{"formula": "Na-for-In substitution in a freestanding monolayer of InSe", "xc": "r2SCAN+rVV10", "remark": "the same atoms are lower as another defect; not checked against measurements", "formation energy when neutral (from bcc Na and solid In) [eV]": 0.96}
{"formula": "Ir(111)-(2×2)-O (θ = 1/4, fcc sites)", "case": "Si atom (in C4H12NSi; bonded to N and 2 C, and to O of the surface) of reacted SiMe3(NMe2) (split into C4H12NSi (on Ir and O) and CH3 (on O)), 0.98 nm⁻² coverage", "xc": "PBEsol ΔSCF on r2SCAN+rVV10 geometries", "remark": "not checked against measurements; other products may be lower", "core-level Si 2p3/2 binding-energy shift (relative to Si bonded to N and 3 C in gaseous SiMe3(NMe2), after adding the adsorbate-free surface's work function) [eV]": 1.45}
{"formula": "Al-Ta co-doped m-ZrO2 (P21/c), 6.25 cat% Al and 6.25 cat% Ta", "case": "zero pressure, one Zr28Al2Ta2O64 SQS", "xc": "r²SCAN", "remark": "not checked against measurements", "mean optical dielectric constant": 4.81}
{"formula": "decomposition of surface-bound CNH to surface-bound CN and hydrogen adatom on Ru(10-11)", "xc": "rev-vdW-DF2", "remark": "this method missed its lab check", "E_a from the adsorbed reactant [eV]": 0.76}